Simulation summary

| Compound | System | Functional | Remark | Result |
|---|---|---|---|---|
| the reaction HCOOH* → HCOO* + H* on Rh(111) precovered with 1.9 acac per nm² | 1.57 nm² cell, acac: acetylacetonate | rev-vdW-DF2 | this method missed its lab check on clean surfaces' barriers | activation barrier relative to the adsorbed reactant 0.27 eV; ETS − E(separately adsorbed products) 0.82 eV |
| reaction MoCpN(CO)* → MoCpN* + CO* on Mo(110) precovered with 10.7 O per nm² | 1.12 nm² cell | rev-vdW-DF2 | this method missed its lab check on clean surfaces' barriers; the layer rearranges into a higher form than its reference, and a lower one may exist; the layer has a lower arrangement that the search missed; the barrier may be far too high, as the path may not begin at the reactant's lowest pose | activation barrier relative to the adsorbed reactant 1.47 eV |
| the reaction RuO(cymene)* → Ru(cymene)* + O* on Ru(10-15) precovered with 8.9 O per nm² | 1.69 nm² cell, cymene: p-cymene | optB88-vdW//rev-vdW-DF2 | the same calculation in rev-vdW-DF2 missed its lab check on clean surfaces' barriers; the layer rearranges into a higher form than its reference, and a lower one may exist; the layer has a lower arrangement that the search missed; the search may have missed a lower arrangement of the layer | activation barrier relative to the adsorbed reactant 0.19 eV |
| reaction Ir(hfac)(CO)2* → Ir(CO)2* + hfac* on Ir(111) precovered with 6.2 CH3 per nm² | 1.61 nm² cell, hfac: hexafluoroacetylacetonate | r2SCAN+rVV10//rev-vdW-DF2 | the same calculation in rev-vdW-DF2 missed its lab check on clean surfaces' barriers; the barrier may be too high, as the path starts above the reactants' lowest state | activation barrier relative to the adsorbed reactant 1.90 eV; ETS relative to the gas-phase reactant -0.54 eV |